DFT results

LDA gives TaWCo3Cu (space group No. 160) ((0001) biaxial strain, ε = +0.5%) an out-of-plane strain ε_⊥ for the (0001) orientation of -0.393 %. PBE predicts that SnGe2Si7 (space group No. 160) ((0001) biaxial strain, ε = +1.5%) has an out-of-plane strain ε_⊥ for the (0001) orientation of -0.558 %. PBEsol predicts that K4Cl3Br (space group No. 166) ((0001) biaxial strain, ε = +3%) has an out-of-plane strain ε_⊥ for the (0001) orientation of -3.269 %. PBE predicts that Al2PAs (space group No. 160) ((0001) biaxial strain, ε = -1.2%) has an out-of-plane strain ε_⊥ for the (0001) orientation of 0.613 %. PBE+D3(BJ) gives Ga2B3N4As (space group No. 160) ((0001) biaxial strain, ε = +2.4%) an out-of-plane strain ε_⊥ for the (0001) orientation of -0.158 %. PBE gives yttrium oxide (space group No. 167) ((0001) biaxial strain, ε = -1.5%) an out-of-plane strain ε_⊥ for the (0001) orientation of 1.554 %. PBEsol gives CdZnSn2O6 (space group No. 146) ((0001) biaxial strain, ε = -0.5%) an out-of-plane strain ε_⊥ for the (0001) orientation of 0.524 %. PBEsol gives Sn3Se2Te (space group P-3m1) (+1.5% biaxial strain in the (0001) plane) an out-of-plane strain ε_⊥ for the (0001) orientation of -1.685 %. PBE+D3(BJ) predicts that CuInI4 (space group R-3m) (+3% biaxial strain in the (0001) plane) has an out-of-plane strain ε_⊥ for the (0001) orientation of -2.889 %. r2SCAN gives ScAl3C3 (space group P63/mmc) (+2.25% biaxial strain in the (0001) plane) an out-of-plane strain ε_⊥ for the (0001) orientation of -0.914 %. PBEsol predicts that MgZnGaAl3O8 (space group No. 160) ((0001) biaxial strain, ε = -1.6%) has an out-of-plane strain ε_⊥ for the (0001) orientation of 0.912 %. LDA gives GaAl3O6 (space group No. 146) ((0001) biaxial strain, ε = -0.75%) an out-of-plane strain ε_⊥ for the (0001) orientation of 0.440 %. PBE+D3(BJ) gives In4Se3S (space group No. 156) ((0001) biaxial strain, ε = +2%) an out-of-plane strain ε_⊥ for the (0001) orientation of -1.689 %. rev-vdW-DF2 predicts that Ge2SbAsTe5 (space group No. 156) ((0001) biaxial strain, ε = -0.75%) has an out-of-plane strain ε_⊥ for the (0001) orientation of 0.757 %. PBE+D3(BJ) gives 2H-tungsten diselenide ((0001) biaxial strain, ε = +0.5%) an out-of-plane strain ε_⊥ for the (0001) orientation of -0.191 %. rev-vdW-DF2 predicts that Ge3Ga2Te6 (space group No. 160) ((0001) biaxial strain, ε = +2%) has an out-of-plane strain ε_⊥ for the (0001) orientation of -2.281 %.